{"formula": "monoclinic magnesium palladium arsenide Mg2Pd3As2", "sg": "C2/m", "xc": "r²SCAN", "colour CIELAB (L*)": 75, "colour CIELAB (a*)": -1, "colour CIELAB (b*)": 6, "colour CIELAB (C*)": 6}
{"formula": "monoclinic intermetallic Zr7In3", "sg": "C2/m", "xc": "r²SCAN", "mean Bader charge (Zr) [e]": 0.55, "mean Bader charge (In) [e]": -1.28}